First-principles data

formula & case & method & remark & E_seg at the most stable site (reference: most stable site in bulk Ir, negative = bound) [eV] \\
\hline
Cl at the Σ7(321)[-111] symmetric tilt GB in fcc Ir & boundary loaded with 1.21 solute atoms per nm² & DFT (r2SCAN) & this method missed its lab check & -2.24 \\